tetragonal cadmium indium sulfide (No. 82) by GGA-PBEsol => single-crystal elastic constant C33 44.17 GPa, single-crystal elastic constant C44 24.19 GPa, Poisson's ratio (Voigt–Reuss–Hill average) 0.273, polycrystalline longitudinal sound velocity 3.414 km/s, v_t (polycrystal) 1.907 km/s, elastic-constant Debye temperature T_D 215.6 K; vs experimental value: CdIn2S4 (phase not stated): Debye temperature 422 K (150 K, calorimetric, effective value at the stated temperature)
La2CoNi7Zn2 (P-6m2), +3% biaxial strain in the (0001) plane by PET-OMat-S (machine-learned potential) => strain energy 16.70 meV/atom, average in-plane stress (tensile positive) 5.655 GPa
tetragonal ZnCdTe2 (No. 122) by MACE-MPA-0 (machine-learned potential) => cell volume per atom 33.1 Å^3/atom
trigonal YAlN2 (No. 156), at the lattice parameters of InAlN2 by PET-OMAD-S (machine-learned potential) (remark: without LO-TO splitting) => highest Γ-point phonon frequency 782 1/cm